product complex of the gas-phase reaction Al(CH3CH(CH3)O)(CH3)2 + Si(OH)3(Si(OH)3) → Al(CH3CH(CH3)O)(Si(OH)3)(CH3) + Si(OH)3(CH3), singlet; second reactant: a molecular model of an oxygen vacancy, which is an Si-Si bond; surface modeled: silica by ωB97X-D3(BJ) → aluminum–carbon distance for the bond that the reaction cleaves 4.71 Å, MBO of the Al–C bond that breaks in the reaction 0.00, Si···Si separation for the bond broken by the reaction 3.70 Å, Mayer bond order of the Si-Si bond cleaved in the reaction 0.00, d(Al–Si) for the bond formed by the reaction 2.47 Å, Mayer bond order of the new Al–Si bond made by the reaction 0.84
bimolecular gas-phase exchange AlH₂(CH₃) + SiH₄ → AlH₃ + SiH₃CH₃ by ωB97X-D3(BJ) → r(Al–C) of the reacting bond in the first reactant 1.95 Å, Mayer's bond order for the reacting aluminum-carbon bond in the first-listed reactant 1.07, first reactant's Hirshfeld charge on aluminum 0.52 e, d(Si–H) of the reacting bond in the second reactant 1.48 Å, MBO(Si–H) for the reacting bond in the second reactant 0.96, q_Hirshfeld(Si) in reactant 2 0.29 e
transition state for the gas-phase protolysis reaction Al(CH₃)(NH₂)Cl + NH₃ → Al(NH₂)₂Cl + CH₄, singlet path by ωB97X-D3(BJ) → Al-C distance (breaking bond) 2.14 Å, Mayer bond order of the scissile aluminum–carbon bond 0.63, H-N distance (breaking bond) 1.35 Å, Mayer bond order of the scissile hydrogen–nitrogen bond 0.38, Al···N separation in the nascent bond 1.90 Å, Mayer bond order of the forming Al-N bond 0.75
reaction of Al(C₂H₅)(CH₃O)₂ with CH₃OH to form Al(CH₃O)₃ and C₂H₆ in the gas phase by ωB97X-D3(BJ) → r(Al–C) of the reacting bond in the first reactant 1.94 Å, Mayer's bond order for the reacting aluminum-carbon bond in the first-listed reactant 1.07, first reactant's Hirshfeld charge on aluminum 0.65 e, d(H–O) of the reacting bond in the second reactant 0.96 Å, MBO(H–O) for the reacting bond in the second reactant 0.98
Al(CH₃)₂Cl·(CH₃)₂NNH₂ adduct preceding gas-phase protolysis to Al(CH₃N(CH₃)NH)(CH₃)Cl and CH₄, singlet by ωB97X-D3(BJ) → aluminum–carbon distance for the bond that the reaction cleaves 1.96 Å, MBO of the Al–C bond that breaks in the reaction 1.07, hydrogen–nitrogen distance for the bond that the reaction cleaves 1.02 Å, MBO of the H–N bond that breaks in the reaction 0.96, d(Al–N) for the bond formed by the reaction 2.04 Å, Mayer bond order of the new Al–N bond made by the reaction 0.56
the transition state of the gas-phase protolysis Al(CH3O)(CH3)Cl + CH3OH → Al(CH3O)2Cl + CH4, singlet path by ωB97X-D3(BJ) → Al-C distance (breaking bond) 2.09 Å, Mayer bond order of the scissile aluminum–carbon bond 0.71, H-O distance (breaking bond) 1.22 Å, Mayer bond order of the scissile hydrogen–oxygen bond 0.41, Al···O separation in the nascent bond 1.82 Å, Mayer bond order of the forming Al-O bond 0.72
transition state of the gas-phase ligand exchange Rh(EtCp)(cod) + AlCl3 → Rh(cod)Cl + Al(EtCp)Cl2, singlet path, step 1 of 2; cod: 1,5-cyclooctadiene by ωB97X-D3(BJ) → d(Al–C) for the bond formed by the reaction 2.05 Å, Mayer bond order of the new Al–C bond made by the reaction 0.71